CaCoPt<sub>2</sub>Si<sub>2</sub> in Cmmm, orthorhombic; DFT (r2SCAN); N_3d(E<sub>F</sub>) of Ca in states/(eV·Ca atom) 0.28; N_3d(E<sub>F</sub>) of Co in states/(eV·Co atom) 0.46; N_5d(E<sub>F</sub>) of Pt in states/(eV·Pt atom) 0.20; N_3p(E<sub>F</sub>) of Si in states/(eV·Si atom) 0.24
silver orthophosphate in Pmn2<sub>1</sub>, orthorhombic; DFT (r2SCAN); distance to the convex hull 24 meV/atom; cohesive energy (E<sub>coh</sub>) 4.13 eV/atom; mass per unit volume 6.18 g/cc; vs expt.: Ag3PO4 (cubic, P-43n): density = 6.37 g/cm³ (298 K)